GaAl3P3As (No. 160) (uniaxial strain ε = +1.2% along [0001]) was studied in GFN1-xTB (tight binding), where its E_strained − E_unstrained equals 1.089 meV per atom and its σ (uniaxial, tension positive) equals 1.368 GPa.

When unstrained Fe2SiO4 (olivine, Pnma) is measured, the ordered moment is 3.9 μB (for Fe, Fe II site, neutron diffraction). gamma-Fe2SiO4 (Fd-3m) (on the lattice of Pd2SiO4) was studied in GGA-PBEsol, where its density of states within about 0.4 eV of the Fermi energy equals 0.471 states/eV per atom, its spin polarisation near the Fermi level equals -99.98 % and its highest spin moment of any atom equals 3.594 μB.